First-principles data

When the reaction F* + RuO4 → RuO4F* (bound by one of its O in the place of that F) on a-SiO₂ with 4.1 F/nm² (supercell area 1.45 nm², p_gas = 10 Pa) is calculated with transition-state theory on ωB97M-V//r2SCAN+rVV10 (remark: r2SCAN+rVV10 missed its lab check on sticking probabilities; its electronic state is in doubt; one patch of a glass that a learned potential made; the saddle may be that of another motion; the slab has a lower form; with estimated vibrations), the log10 of the forward rate constant from the adsorbed state (s⁻¹) at 250 °C is -4.8. We ran HSE06 on H occupying one O lattice site in an orthorhombic-phase Hf₀.₅Zr₀.₅O₂ stack with W(001) contacts on both sides (1.9 Å from the outermost electrode layer at interface 1, site with 2 Hf + 1 W nearest neighbours, areal density 7.5×10¹³ cm⁻²) (remark: one site in one model; only its sign was checked against measurements) and found that its ΔΦB,n (> 0 when the effective work function increases) is 0.02 eV. When an O atom (bonded to 1 In and 2 Ga; 2.90 Å from the defect) at an O vacancy (charge 0; the missing O was bonded to 1 In, 2 Ga and 1 Zn; nearest metals Ga at 1.6 Å, In at 2.1 Å, Ga at 2.2 Å, Zn at 2.5 Å and Ga at 2.9 Å) in amorphous InGaZnO4 of low density (4.75 g/cm³) is calculated with r2SCAN (remark: not checked against measurements; a learned potential made the glass; with the core hole its sign may differ), the initial-state O 1s core-level binding energy shift relative to the O average in the defect-free film is -0.19 eV and the initial-state chemical shift of the O 1s XPS binding energy from the same atom's defect-free value is 0.06 eV. We ran PBE0-D3(BJ) on gaseous Ti(iPr)4 and found that its electric dipole moment is 0.00 D, its highest occupied molecular orbital (HOMO) energy is -6.48 eV, its theoretical ΔE_HOMO-LUMO is 5.45 eV, its vibrational zero-point energy is 962.8 kJ/mol, its S°_298 is 627 J/(mol K) and its ω of the strongest IR band (harmonic) is 3002 cm^-1. When a Si dangling bond (backed by three C) with N in place of the Si near the interface of Al2O3 on 4H-SiC(0001) (distance from interface 1 0.9 Å, within 4H-SiC, (0001) Si-face in contact with Al₂O₃) is calculated with r2SCAN (remark: one site in one model; one charge is only metastable; the same calculation in HSE06 missed its lab check), the Et − Ev (+2/+1), 4H-SiC is -0.43 eV and the Et − Ev (-1/-2), 4H-SiC is 2.65 eV. When the reaction Mo(PhEt)2 → C16H19Mo* + H* (by C-H scission; Mo(PhEt)2 = bis(ethylbenzene)molybdenum) on bare Ru(0001) slab (supercell area 1.01 nm², p_gas = 10 Pa) is calculated with transition-state theory on r2SCAN+rVV10 (remark: this method missed its lab check on sticking probabilities; crowded by its periodic images; the adsorbed molecule has a nearly broken bond), the activation energy for reaction out of the adsorbed state from the Arrhenius equation at 250 °C is 0.31 eV, the log10(A / s⁻¹) for the reaction from the adsorbed state at 250 °C is 14.3 and the log10 of the forward rate constant from the adsorbed state (s⁻¹) at 250 °C is 11.4. When the pre-reaction complex of the gas-phase protolysis ZnCl₂ + CH₃OH → Zn(CH₃O)Cl + HCl (singlet state) is calculated with PBE0-D3(BJ)//ωB97X-D3(BJ) (remark: not checked against measurements), the relative enthalpy at 298 K (vs. separated reactants) is -69.7 kJ/mol. When the gas-phase reaction Ge(hmds)2 + HF → GeF(hmds) + SiMe3(NHSiMe3) (hmds: bis(trimethylsilyl)amido) is calculated with PBE0-D3(BJ), the magnitude of the imaginary frequency at the transition state is 384 cm^-1, the breaking F-H bond length in the transition state is 1.083 angstrom, the breaking Ge-N bond length in the transition state is 2.051 angstrom, the transition-state N-H bond length (bond being formed) is 1.370 angstrom and the transition-state Ge-F bond length (bond being formed) is 2.343 angstrom. We ran r2SCAN+rVV10//rev-vdW-DF2 on BH2Cl adsorbed on Mo(110) (remark: the same calculation in rev-vdW-DF2 missed its lab check) and found that its binding energy to the surface (negative if bound) is -2.97 eV and its formation energy E_f with respect to gaseous BH₃, HCl and H₂ is -3.91 eV. We ran RPBE//rev-vdW-DF2 on the bond scission of adsorbed Co(CO)(NO) that gives Co(CO)* and NO* on the Si-terminated (111) surface of CoSi₂ (remark: the saddle has no imaginary mode on a rigid slab) and found that its barrier height from the adsorbed reactant to the transition state is 0.25 eV. We ran r2SCAN+rVV10 on a slab model of the antipolar orthorhombic Pbca Hf₀.₅Zr₀.₅O₂ (010) surface (free-standing, 6 cation layers) (indices based on a 10.0 × 5.2 × 5.1 Å unit cell, layered Hf/Zr ordering, 5 adsorbed H₂O per face, 51 Å² surface cell) (remark: not checked against measurements; some molecules are loosely bound and turn easily; sensitive to the arrangement of H) and found that its mean bond length of oxygen with 3 cation neighbours on the face of lower vacuum level E_vac is 2.12 angstrom, its average Bader charge of O bonded to 3 cations at the surface with the lower vacuum level is -1.33 e, its mean bond distance of OH attached to 1 cation on the side with the lower vacuum level is 2.09 angstrom, its atoms-in-molecules (AIM) charge averaged over OH species bonded to 1 cation on the face with the lower-lying vacuum level is -0.69 e, its average bond length d of OH with 2 cation neighbors on the lower-vacuum-level side is 2.15 angstrom and its average Bader charge of OH bonded to 2 cations on the surface with the lower vacuum level is -0.68 e. We ran DD-RSH-CAM on a cobalt interstitial in 2H-WS₂ and found that its distance between Co and its nearest neighbor S in the +2 charge state is 2.21 angstrom, its distance between Co and its nearest neighbor S in the +1 charge state is 2.18 angstrom and its distance between Co and its nearest neighbor S in the 0 charge state is 2.18 angstrom. We ran optB88-vdW//rev-vdW-DF2 on the reaction Al(C2H5)* → Al* + C2H5* on Al-terminated θ-CuAl2(001) (remark: the same calculation in rev-vdW-DF2 missed its lab check) and found that its barrier height from the adsorbed reactant to the transition state is 0.31 eV. We ran HSE06 on silver on a lattice site in Si-I and found that its zero-phonon line energy E_ZPL for capture of a hole by the defect with charge -1 is 0.75 eV. When an adlayer of acac on Rh(211) (1.78 nm² cell, acac: acetylacetonate) is calculated with r2SCAN+rVV10//rev-vdW-DF2 (remark: not checked against measurements; the slab's lower magnetic state isn't used), the adsorbate formation energy, averaged over all adsorbates at 0.6/nm², with respect to CH₄(g), H₂O(g) and H₂(g) is 3.96 eV, the adsorbate formation energy, averaged over all adsorbates at 1.1/nm², with respect to CH₄(g), H₂O(g) and H₂(g) is 3.93 eV, the adsorbate formation energy, averaged over all adsorbates at 1.7/nm², with respect to CH₄(g), H₂O(g) and H₂(g) is 4.00 eV, the adsorbate formation energy, averaged over all adsorbates at 2.2/nm², with respect to CH₄(g), H₂O(g) and H₂(g) is 3.99 eV, the adsorbate formation energy, averaged over all adsorbates at 2.8/nm², with respect to CH₄(g), H₂O(g) and H₂(g) is 4.37 eV and the adsorbate formation energy, averaged over all adsorbates at 3.4/nm², with respect to CH₄(g), H₂O(g) and H₂(g) is 4.72 eV. When Ni(CH3CH(CH2)CH3)Cl adsorbed on Al/Ni-terminated NiAl(110) is calculated with optB88-vdW//rev-vdW-DF2 (remark: the same calculation in rev-vdW-DF2 missed its lab check), the formation energy w.r.t. Ni(s) + CH₄(g) + HCl(g) + H₂(g) is 1.46 eV.